the RbKPtTe2 (100) surface (space group Imm2) (t_film = 8.0 Å) was studied in DFT (r2SCAN), where its surface energy per unit area equals 0.71 J/m^2.
A Te_Se^{×} center in a sheet of In2TeSe (calculated in a cell of 36 atoms) was studied in DFT (r2SCAN) (remark: doubtful), where its electron affinity (EA) equals 4.28 eV.
A Bi_Ge center in stannite-type Cu2HgGeS4 (1 out of 4) was studied in TASK, where its theoretical widest gap in the density of states around EF equals 0.729 eV and its theoretical energy of the lowest unoccupied state relative to the highest occupied state equals 0.000 eV. Measurements on undoped Cu2HgGeS4 (high-temperature orthorhombic, Pmn21) find a band gap of 1.6 eV.
Within PET-OMat-S (machine-learned potential), V3Mo2Ru (space group P4/mmm) is found to have a mean atomic volume of 14.2 Å^3/atom.
Within DFT (LDA), the La2YNi2B2N3 (100) surface (space group I4/mmm) (t_film = 3.6 Å) is found to have an electron work function of 2.84 eV.
A V_Al^{×} center in CaScPt2Al (space group I-4m2) (pure-element reservoirs, 45-atom supercell) was studied in DFT (r2SCAN), where its formation energy E_f equals 1.99 eV.
Hf4Ti2Si3Ge (space group Amm2) was studied in DFT (PBEsol), where its mean atomic volume equals 17.0 Å^3/atom.
Within hybrid DFT (HSE06), MnGaIn (space group Amm2) (remark: doubtful) is found to have a mean atomic volume of 21.4 Å^3/atom.